DFT results

Crystal  Symmetry  Theory  Plasma frequency [eV]  r.m.s. Fermi speed [×10⁵ m/s]  ρ0 × λ [×10⁻¹⁶ Ω m²]  Plasma frequency along the direction where it is lowest [eV]  ωp,max [eV]  Product of resistivity and electron mean free path along the most favourable axis [×10⁻¹⁶ Ω m²]
Mg-Rh-Zn compound Mg3RhZn  Pmmn, #59  DFT-r2SCAN  5.45  7.24  12.8  4.50  6.23  9.74